Simulation summary

compound; symmetry; system; method; remark; result
4H-carborundum; -; interstitial F neighboring antisite Si on the C sublattice, quasi-cubic (k) C site, total magnetic moment 1 μB for q = +2 and 0 μB for q = +1, metastable configuration for q = +2; HISS; "one charge is never the lowest (negative U); such values missed their lab check"; "vertical emission energy for radiative capture of an electron by the defect in charge state +2 2.79 eV; vertical photoionization energy for hole emission from charge state +2 0.89 eV"
c-elemental silicon; -; substitutional N atom neighboring a substitutional Ge atom, total magnetization (μB): 1 for q = 0, 0 for q = -1; DD-r2SCAN; such values missed their lab check; "vertical emission energy for radiative capture of an electron by the defect in charge state 0 0.07 eV; vertical optical transition energy for electron ionization at q = -1 0.58 eV; vertical luminescence energy for valence-band hole capture, initial defect charge -1 0.57 eV; vertical photoionization energy for hole emission from charge state 0 1.08 eV"
hafnium(IV) silicate (HfSiO₄); I4₁/amd, No. 141; Sc-for-Hf substitution, total magnetization (μB): 2 for q = +1, 1 for q = 0; DD-r2SCAN; "the same atoms are lower as another defect; such values missed their lab check"; "vertical emission energy for radiative capture of an electron by the defect in charge state +1 6.24 eV; vertical photoionization energy for hole emission from charge state +1 2.34 eV"
ordered Hf₀.₅Zr₀.₅O₂; Pc, No. 7; La-for-Hf substitution, total magnetization (μB): 1 for q = 0, 0 for q = -1; HSE06; "the same atoms are lower as another defect; such energies were too low in their lab check"; vertical emission energy for radiative capture of an electron by the defect in charge state 0 3.43 eV